Q: What does HSE06 give for monoclinic Ag₅Mn₂F₁₂ [C2/m]?
A: The calculated VBM–CBM gap is 1.75 eV.

Task: estimate the r²SCAN result for orthorhombic Nb₁₂WAl₃ [Pmmm].
Answer: calculated VBM–CBM gap 0.00 eV

Q: What does HSE06 give for monoclinic CdAtBr [P2₁/m]?
A: The calculated VBM–CBM gap is 2.37 eV.

Q: What does HSE06 give for triclinic C₁₄H₂₆Cl₈Cu₂N₄O₂ [P-1]?
A: The calculated VBM–CBM gap is 3.31 eV.

Task: estimate the HSE06 result for Ag5S2F [Cm].
Answer: calculated VBM–CBM gap 0.00 eV

Task: estimate the r²SCAN result for monoclinic LiMoTcN₃ [P2₁/m].
Answer: calculated VBM–CBM gap 0.00 eV

Task: estimate the r²SCAN+rVV10 result for orthorhombic GdSeCl [Pmmn].
Answer: calculated VBM–CBM gap 2.57 eV

Q: What does r²SCAN give for MgNiSn [P4/nmm]?
A: The calculated VBM–CBM gap is 0.00 eV.

Q: What does GW (G₀W₀@r²SCAN) give for monoclinic Al₇BN₈ [Cm]?
A: The calculated VBM–CBM gap is 5.83 eV.

Q: What does HSE06 give for C15H18N2 [P-1]?
A: The calculated VBM–CBM gap is 3.97 eV.

Task: estimate the HSE06 result for orthorhombic Y₂P₄O₁₃ [C222₁].
Answer: calculated VBM–CBM gap 7.61 eV

Q: What does HSE06 give for sidorenkite (Na₃Mn(CO₃)(PO₄))?
A: The calculated VBM–CBM gap is 4.89 eV.

Task: estimate the r²SCAN result for SrPd8P2 [C2/m].
Answer: calculated VBM–CBM gap 0.00 eV

Task: estimate the HSE06 result for orthorhombic NiPO₄ [Pnma].
Answer: calculated VBM–CBM gap 0.18 eV

Task: estimate the HSE06 result for orthorhombic Cd₂GeP₄ [Pnma].
Answer: calculated VBM–CBM gap 1.26 eV

Q: What does r²SCAN give for rhombohedral CuRhS₂ [R-3m]?
A: The calculated VBM–CBM gap is 0.89 eV.

Q: What does HSE06 give for triclinic ZnVP₂O₇ [P-1]?
A: The calculated VBM–CBM gap is 2.98 eV.

Q: What does r²SCAN give for Ba2AuIn3Ga4 [P-4m2]?
A: The calculated VBM–CBM gap is 0.00 eV.

Task: estimate the HSE06 result for InAlTe3 [Cc].
Answer: calculated VBM–CBM gap 1.61 eV

Q: What does HSE06 give for Cu4(NH3)(CN2)2 [P63mc]?
A: The calculated VBM–CBM gap is 3.10 eV.

Task: estimate the HSE06 result for SmErCr2O8 [F222] (remark: 4f levels left out).
Answer: calculated VBM–CBM gap 1.99 eV

Q: What does HSE06 give for Na6RhF12 [P-1]?
A: The calculated VBM–CBM gap is 0.74 eV.

Q: What does HSE06 give for orthorhombic Cs₂MnSiSe₄ [Fddd]?
A: The calculated VBM–CBM gap is 3.19 eV.

Q: What does r²SCAN give for tetragonal SrCa₂Ag₂ [I4/mmm]?
A: The calculated VBM–CBM gap is 0.00 eV.